DFT results

At the HSE06@PBE level, a 2D sheet of WTe2 (tungsten(IV) telluride) (remark: doubtful: the step to a band edge, which was taken from another method's bands, may not hold here) shows an IP of 4.8 eV.